| compound | space group | system | functional | remark | cleavage energy Ecl [J/m^2] |
|---|---|---|---|---|---|
| monoclinic ordered SnS₀.₂₅Se₀.₅Te₀.₂₅ | No. 6 | freestanding sheet, N = 2 layers | rev-vdW-DF2 | doubtful | 0.48 |